First-principles data

We ran r2SCAN on tetragonal Zn3P2S8 (P-4n2, tetragonal) and found that its high-frequency dielectric constant is 5.21, its ionic dielectric constant is 3.21, its optical refractive index is 2.28, its Δn is 0.039, its reflectance in the transparent region below the gap is 0.153 and its α_e is 38.9 Å³ per formula unit.